Calculated properties

With HSE06 hybrid DFT, we obtain for a (1 0 1)-oriented Au4InSc5 surface (#123) (6.6 Å thick film) a vacuum work function of 3.58 eV. Calculations on Al6N8SnZn (#111) with GW (G0W0@HSE06) yield a theoretical largest gap near EF of 3.917 eV and a theoretical E_gap (HOMO-LUMO) of 3.917 eV. Calculations on Ta substituting for Bi in La2BiO2 (I4/mmm) (1 in 5) with HSE06 hybrid DFT yield a density of states within about 0.4 eV of the Fermi energy of 0.348 states/eV per atom. With r2SCAN meta-GGA, we obtain for a (1 0 0)-oriented AgAuHf surface (#129) (6.9 Å thick film) a specific surface energy of 1.68 J/m2. With HSE12s, we obtain for Mo2Rh2Pt5 (C2/m) a theoretical band gap of 0.00 eV. With WC, we obtain for a (1 0 0)-oriented BiMg8 surface (#139) (19.4 Å thick film) a vacuum work function of 2.89 eV. With optB86b-vdW, we obtain for a neutral Na-site vacancy (site 2 of 2) in AcBiNa2Se4 (#10) (32-atom cell, chemical potentials of the pure elements) (remark: doubtful: it includes the strain energy of another functional's geometry) an energy of formation of 2.95 eV. With AM05, we obtain for a Ga-for-Sn substitution in FeNb6Sn2 (#157) (1 out of 6) a density of states within about 0.4 eV of the Fermi energy of 0.787 states/eV per atom.